Calculated properties

Within CCSD(T)//ωB97X-D3(BJ), the electron-induced loss of a singly charged chlorine cation from gas-phase IrOCl3 leaving neutral IrOCl2 and 2 free electrons (remark: not checked against measurements; some of this molecule's thresholds have a large triples correction) is found to have a thermochemical threshold at 0 K of 14.96 eV. gas-phase negative ion formation via e⁻ + C2F5Br → CF2BrCF2 + F⁻ (parent molecule: bromopentafluoroethane) was studied in PBE0-D3(BJ)//ωB97X-D3(BJ) (remark: not checked against measurements), where its thermochemical threshold at 0 K equals 1.86 eV. the gas-phase dissociative electron attachment e⁻ + GeCl3(NC4H8) → GeCl3⁻ + NC4H8 (ligand: pyrrolidino) was studied in ωB97M-V//ωB97X-D3(BJ) (remark: not checked against measurements), where its thermochemical threshold at 0 K equals -0.84 eV. Within r2SCAN-D4//ωB97X-D3(BJ), the Sb⁺ + I⁻ ion-pair channel in gas-phase electron–SbI collisions (remark: not checked against measurements; an atom's spin-orbit lowering may be too small) is found to have a thermochemical threshold at 0 K of 8.05 eV. Within B2GP-PLYP-D3(BJ)//ωB97X-D3(BJ), the gas-phase electron-impact ion-pair formation e⁻ + (InI3)2 → InI3⁺ + InI3⁻ + e⁻ (remark: not checked against measurements) is found to have a thermochemical threshold at 0 K of 8.01 eV. Within PBE0-D3(BJ)//ωB97X-D3(BJ), the gas-phase DI process e⁻ + AsO2(OH) → 2e⁻ + AsO2⁺ + OH (remark: not checked against measurements) is found to have a thermochemical threshold at 0 K of 13.77 eV. Within B2GP-PLYP-D3(BJ)//ωB97X-D3(BJ), the electron-induced loss of a singly charged chlorine cation from gas-phase WO2Cl2 leaving neutral WO2Cl and 2 free electrons (remark: not checked against measurements) is found to have a thermochemical threshold at 0 K of 17.61 eV. the gas-phase electron–SiCl2Br collision process yielding the SiClBr⁺ fragment ion, a neutral Cl atom and 2 free electrons was studied in ωB97M-V//ωB97X-D3(BJ) (remark: not checked against measurements), where its thermochemical threshold at 0 K equals 12.17 eV. the electron-induced dipolar dissociation of gaseous BHI2 into I⁻ and BHI⁺ was studied in PBE0-D3(BJ)//ωB97X-D3(BJ) (remark: not checked against measurements), where its thermochemical threshold at 0 K equals 8.00 eV. the gas-phase dissociative electron attachment e⁻ + ScEtCl2 → ScCl2 + C2H5⁻ was studied in B2GP-PLYP-D3(BJ)//ωB97X-D3(BJ) (remark: not checked against measurements), where its thermochemical threshold at 0 K equals 3.35 eV. Within ωB97M-V//ωB97X-D3(BJ), the gas-phase dissociative electron attachment e⁻ + InMe2(OSiMe3) → InMe(OSiMe3)⁻ + CH3 (remark: not checked against measurements) is found to have a thermochemical threshold at 0 K of 0.74 eV. the gas-phase dissociative ionization e⁻ + SiMe2(NiPr2) → SiMe2 + NiPr2⁺ (rearranged) + 2 e⁻ was studied in ωB97M-V//ωB97X-D3(BJ) (remark: not checked against measurements), where its thermochemical threshold at 0 K equals 7.76 eV.